[PBEsol] RhCo (space group R-3m): lattice constant a = 2.600 Å, lattice constant c = 24.90 Å, density = 11.06 g/cm³, mean distance to the nearest neighbour = 2.492 Å, shortest distance from Co to its first shell of neighbours = 2.416 Å, longest distance from Co to its first shell of neighbours = 2.600 Å
[r²SCAN+rVV10] B4N3P (space group Amm2, no. 38): lattice constant a = 2.670 Å, lattice constant b = 13.41 Å, lattice constant c = 9.413 Å, density = 2.291 g/cm³, mean distance to the nearest neighbour = 1.524 Å
[rev-vdW-DF2] InAgO (space group Pma2), +1.6% uniaxial strain along [010]: lattice constant a = 6.860 Å, lattice constant b = 4.083 Å, lattice constant c = 8.194 Å, density = 6.908 g/cm³, mean distance to the nearest neighbour = 2.150 Å, shortest distance from In to its first shell of neighbours = 2.163 Å
[PBE] Ni6Tl4B (space group P63/mmc, no. 194): lattice constant a = 5.410 Å, lattice constant c = 13.63 Å